Calculations on B substituting for S (site 1 of 2) in Sc8P3S4O in R-3m (1 in 8) with DFT-HSE06 yield a near-Fermi-level density of states (DOS, window half-width ≈ 0.4 eV) of 0.285 states/eV per atom.

Calculations on Mo incorporated on the Mn sublattice (Mo_Mn) in TiW2Mn in No. 129 (12.5% Mo-doped) with DFT-r2SCAN yield a near-Fermi-level density of states (DOS, window half-width ≈ 0.4 eV) of 0.574 states/eV per atom.

With r2SCAN-L, we obtain for Mg2CuPt11Ga2 in No. 8 (widely separated impurity pair) a near-Fermi-level density of states (DOS, window half-width ≈ 0.4 eV) of 0.659 states/eV per atom.

With r2SCAN+SOC, we obtain for a neutral W vacancy in Hf2Ta2WC5 in R-3m (40-atom cell) a near-Fermi-level density of states (DOS, window half-width ≈ 0.4 eV) of 0.247 states/eV per atom.

With DFT-HSE06, we obtain for a neutral Se vacancy (V_Se) (next to 4 Mo) in NaMo6Se8 in No. 148 (30-atom supercell) (remark: doubtful: the average over energy may be far from the value at the Fermi level itself, and can even change the other way) a near-Fermi-level density of states (DOS, window half-width ≈ 0.4 eV) of 0.220 states/eV per atom.

Calculations on a neutral S vacancy (V_S) in Cs2Lu2Bi2S in No. 139 (35-atom supercell) with DFT-r2SCAN yield a near-Fermi-level density of states (DOS, window half-width ≈ 0.4 eV) of 0.307 states/eV per atom.

With DFT-r2SCAN, we obtain for Al incorporated on the Pb sublattice (Al_Pb) in PbSi3 in No. 115 (site fraction 1/8) a near-Fermi-level density of states (DOS, window half-width ≈ 0.4 eV) of 0.192 states/eV per atom.

With DFT (LDA), we obtain for Nb substituting for Ti (14-fold site) in Ti6Ga2C in P-62m (1 in 18) a near-Fermi-level density of states (DOS, window half-width ≈ 0.4 eV) of 0.911 states/eV per atom.